Computed values

Crystal	Space group	Case	Theory	Remark	Result
orthorhombic AlInSr3Si2	#44	-	LDA	-	mean density of states in a window of roughly ±0.2 eV centred on EF 0.299 states/eV per atom
AgCuO2	P21/c	(001) surface, 4.8 Å film	HISS+SOC	doubtful: it includes the strain energy of another functional's geometry	surface energy per unit area 1.19 J/m²